Computed values

Ba₂N₂PtRh (space group Pmmm, no. 47) by r²SCAN → density 8.00 g/cm³, energy above competing phases -12 meV/atom, cohesive energy 4.81 eV/atom, states at Fermi level 0.31 per eV per atom
cubic antiperovskite AsNSr₃ by r2SCAN+rVV10 → density 4.49 g/cm³, energy above competing phases 27 meV/atom, cohesive energy 3.85 eV/atom
ScInPb2 (space group P4/mmm) by r²SCAN → density 9.24 g/cm³, energy above competing phases 79 meV/atom, cohesive energy 3.24 eV/atom, states at Fermi level 0.52 per eV per atom
AlO(OH) (space group Cmc21) by r2SCAN+D4 → density 3.15 g/cm³, energy above competing phases 12 meV/atom [experiment: AlO(OH) (diaspore, Pnma): density 3.44 g/cm³ (single crystal)]
PbTeTh (space group P4/nmm, no. 129) by r2SCAN+rVV10 → density 10.30 g/cm³, cohesive energy 5.03 eV/atom, states at Fermi level 0.27 per eV per atom
HfZrO2Se2 (space group R3) by r²SCAN → density 7.72 g/cm³, energy above competing phases 70 meV/atom, cohesive energy 6.42 eV/atom
inverse spinel In₂MgS₄ (space group Imma, no. 74) by r²SCAN → density 4.07 g/cm³, energy above competing phases -7 meV/atom, cohesive energy 3.66 eV/atom [experiment: In2MgS4 (spinel, Fd-3m): density 4.132 g/cm³ (X-ray density)]
chalcopyrite As₂SiZn (space group I4̄2d, no. 122) by r²SCAN → density 4.71 g/cm³, energy above competing phases -106 meV/atom, cohesive energy 3.25 eV/atom [experiment: density 4.72 g/cm³ (chalcopyrite, 298 K, X-ray)]